{"compound": "YFe3", "space_group": "R-3m", "system": "elements: metals", "method": "DFT (r2SCAN)", "E_form of the lowest-energy stoichiometric antisite pair [eV]": 2.12}
{"compound": "hexagonal MnPtGa", "space_group": "P63/mmc", "system": "elements: metals", "method": "DFT (r2SCAN)", "E_form of the lowest-energy stoichiometric antisite pair [eV]": 1.27}
{"compound": "lithium zinc nitride (LiZnN)", "space_group": "Pnma", "system": "elements: metals", "method": "DFT (r2SCAN)", "E_form of the lowest-energy stoichiometric antisite pair [eV]": 0.32}
{"compound": "PrMgNi4", "space_group": "F-43m", "method": "DFT (r2SCAN)", "E_form of the lowest-energy stoichiometric antisite pair [eV]": 0.85}
{"compound": "inverse spinel magnesium ferrite", "space_group": "Imma", "system": "elements: metals", "method": "DFT (r2SCAN)", "E_form of the lowest-energy stoichiometric antisite pair [eV]": 0.05}
{"compound": "In2SbSe2", "space_group": "C2/m", "method": "r2SCAN+rVV10", "E_form of the lowest-energy stoichiometric antisite pair [eV]": 2.17}
{"compound": "Lu3NbO7", "space_group": "P1", "system": "elements: metals", "method": "DFT (r2SCAN)", "E_form of the lowest-energy stoichiometric antisite pair [eV]": 0.24}
{"compound": "Co3Sn4", "space_group": "C2/m", "method": "DFT (r2SCAN)", "remark": "another defect is cheaper", "E_form of the lowest-energy stoichiometric antisite pair [eV]": 1.93}
{"compound": "PdSnS", "space_group": "Pca21", "system": "elements: metals", "method": "DFT (r2SCAN)", "E_form of the lowest-energy stoichiometric antisite pair [eV]": 3.01}
{"compound": "ThAl2", "space_group": "P6/mmm", "method": "DFT (r2SCAN)", "remark": "another defect is cheaper", "E_form of the lowest-energy stoichiometric antisite pair [eV]": 4.74}
{"compound": "W3Te2Se4", "space_group": "Cmcm", "method": "r2SCAN+rVV10", "E_form of the lowest-energy stoichiometric antisite pair [eV]": 7.68}
{"compound": "RbCuPtS3", "space_group": "P-31m", "system": "elements: metals", "method": "DFT (r2SCAN)", "E_form of the lowest-energy stoichiometric antisite pair [eV]": 2.39}